DFT results

Task: estimate the r²SCAN result for Sc2YLi3S3Te3 (space group P31m, trigonal) (under biaxial strain of -1.6% in the (10-10) plane).
Answer: volume per atom 24 A^3/atom

Q: What does HSE06+D3(BJ) give for InSbS3 (space group Cmc21, orthorhombic) (remark: without LO-TO splitting)?
A: The highest optical phonon frequency at Γ is 334 cm⁻¹.

Task: estimate the LDA result for Al4CuTi (space group P4/mmm, tetragonal).
Answer: volume per atom 17 A^3/atom

Task: estimate the r²SCAN result for CSi3 (space group R3m).
Answer: average DOS within approximately ±0.2 eV of the Fermi level 0.133 states/eV per atom

Q: What does SevenNet-l3i5 (machine-learned potential) give for Sn2CaO5 (space group Cmcm, orthorhombic)?
A: The volume per atom is 15 A^3/atom.

Task: estimate the GGA-PBEsol result for InPt2Sc (space group P63/mmc, hexagonal).
Answer: room-temperature resistivity 24 μΩ cm

Q: What does SevenNet-l3i5 (machine-learned potential) give for Ti3NbMoGa3 (space group P4mm) (remark: doubtful: it relaxed to a cell whose proportions differ from the given one's by over 8%; without LO-TO splitting)?
A: The highest optical phonon frequency at Γ is 259 cm⁻¹.

Q: What does r²SCAN give for NiTiP (space group P-6m2, hexagonal)?
A: The ab-plane ρ × λ is 12.10 10⁻¹⁶ Ω m² and the ρλ along the c-axis is 8.805 10⁻¹⁶ Ω m².